{"compound": "RuTeSe", "space_group": "P21/c", "method": "r²SCAN", "enthalpy of formation [eV per atom]": -0.44}
{"compound": "Y5Ge2Bi", "space_group": "I4/mcm, tetragonal", "method": "r²SCAN", "n(Bi 6s) per atom summed over filled states": 1.6, "occupied Bi 6s band centre relative to EF [eV]": -11.48, "n(Bi 6p) per atom summed over filled states": 3.8, "occupied Bi 6p band centre relative to EF [eV]": -3.10}
{"compound": "RaCoCm2S5", "space_group": "I4/mcm, tetragonal", "method": "r²SCAN shifted to the HSE06 gap", "no(589 nm)": 2.77, "n (E ∥ c, λ = 589 nm)": 2.98}
{"compound": "intermetallic La2Rh3CuSn4", "space_group": "P-4m2, tetragonal", "method": "r²SCAN", "CIELAB lightness L*": 74, "a*": -3, "yellowness (b*)": 10, "C*ab": 10}
{"compound": "FeNiAu2", "space_group": "P4mm", "method": "r²SCAN", "avg. Bader vol. (Fe) [Å3]": 10.6, "avg. Bader vol. (Ni) [Å3]": 11.5, "avg. Bader vol. (Au) [Å3]": 18.1}
{"compound": "monoclinic GeAs", "space_group": "C2/m", "method": "r²SCAN+rVV10", "avg. Bader vol. (Ge) [Å3]": 19.6, "avg. Bader vol. (As) [Å3]": 27.5}
{"compound": "Mg6AgAu", "space_group": "P-6m2", "method": "r²SCAN", "interband ε2 at 3 eV": 7.8, "interband ε2 at 5 eV": 1.6}
{"compound": "Cs2HPO4·2H2O", "space_group": "P21/c, monoclinic", "method": "r²SCAN", "electric field gradient Vzz at P [×10²¹ V/m²]": 4.51, "P-site field-gradient asymmetry parameter": 0.06}
{"compound": "intermetallic Mg4NiPd", "space_group": "P4/mmm, tetragonal", "method": "r²SCAN", "n(Ni 3d) per atom summed over filled states": 9.1, "occupied Ni 3d band centre relative to EF [eV]": -1.56, "n(Pd 4d) per atom summed over filled states": 9.7, "occupied Pd 4d band centre relative to EF [eV]": -3.32}
{"compound": "Fr2YCuBr6", "space_group": "Fm-3m", "method": "r²SCAN+rVV10", "electron density-of-states effective mass [mₑ]": 0.96, "effective density of states at the conduction band edge at 300 K [cm^-3]": 2.4e+19, "energy of the next conduction band above the lowest one [eV]": 0.06, "mh [mₑ]": 2.0, "valence-band density-of-states effective mass [mₑ]": 12, "effective density of states in the valence band at 300 K [cm^-3]": 9.8e+20}
{"compound": "C15H18O5", "space_group": "P21, monoclinic", "method": "r²SCAN+rVV10", "avg. Bader vol. (C) [Å3]": 9.0, "avg. Bader vol. (H) [Å3]": 6.0, "avg. Bader vol. (O) [Å3]": 15.6}
{"compound": "intermetallic BaSr2Bi2", "space_group": "P-3m1, trigonal", "method": "r²SCAN+rVV10", "bulk-to-shear modulus ratio": 2.02, "longitudinal sound velocity vL [km/s]": 2.71, "transverse sound velocity [km/s]": 1.48, "average elastic wave velocity vm [km/s]": 1.65, "Debye temperature (ΘD) [K]": 139, "κL,min [W m⁻¹ K⁻¹]": 0.25}